formula, system, functional, D(E) averaged from about 0.4 eV below to about 0.4 eV above E_F [states/eV per atom], spin polarisation near the Fermi level [%], total spin moment m_s of the cell [μB], maximum local spin moment [μB]
fcc cobalt metal, "substitutional Cd, 1 out of 27", MS-B86bl, 0.716, -54.76, 45.76, 1.826